DFT results

We ran r²SCAN molecular dynamics on the recoil ejection of Mo from the surface of initially bare Mo(110), then modified (added N: 1.2 per nm²) (kick along the outward normal to the Mo atom, which has 10 Mo-Mo and 1 Mo-N bonds to the surface and lies 1.10 Å below the highest atom, 0.84 nm² cell at 0 K, one trajectory after a recoil of 9.643 eV) and found that its magnetic moment from the spin density inside the Mo's atomic spheres at a simulation time of 109.72 fs is 4.26 μB, its magnetic moment from the spin density inside the Mo's atomic spheres at a simulation time of 137.79 fs is 4.40 μB, its magnetic moment from the spin density inside the Mo's atomic spheres at a simulation time of 177.09 fs is 4.50 μB and its magnetic moment from the spin density inside the Mo's atomic spheres at a simulation time of 233.23 fs is 4.55 μB.